quartz (O<sub>2</sub>Si) [P3<sub>2</sub>21, #154], Cu<sub>i</sub> center, charge +2, spin 1/2, about C1 symmetry, nucleus: O with 2 Si at 1.65 to 1.67 Å and 1 Cu at 2.26 Å, 2.26 Å from the atom with the most spin
functional: DD-PBE0 on HSE06 geometries
remark: the sign means little, as η is near 1
quadrupole coupling eQVzz/h of ¹⁷O: -4.75 MHz

GaP, H<sub>i</sub> center, charge 0, spin 1/2, about C3v symmetry, nucleus: P with 4 Ga at 2.36 Å, 5.96 Å from the atom with the most spin, mean of 3 alike
functional: PBEsol on HSE06 geometries
remark: this charge is never the stable one
net spin on the atom (in its Voronoi cell): 0.013 electrons

S_Rh defect 2.3 Å beneath the Al/Rh-terminated (110) surface of RhAl, S relaxes off the site
functional: rev-vdW-DF2
remark: this method missed its lab check on pure metals
substitution energy (S taken from gaseous H2S minus H2, Rh returned to solid Rh): 2.66 eV
segregation energy (from the like site 4.3 Å deep, negative if this site is favored): -0.89 eV

Ru(MeCp)2 adsorbed on Ru(0001)
functional: detailed balance with unit sticking on r²SCAN+rVV10//rev-vdW-DF2
remark: the same calculation in rev-vdW-DF2 missed its lab check on binding energies
log10 of the desorption rate constant in s⁻¹ (200 °C): -0.1
log10 of the desorption rate constant in s⁻¹ (300 °C): 2.9
log10 of the desorption rate constant in s⁻¹ (400 °C): 5.0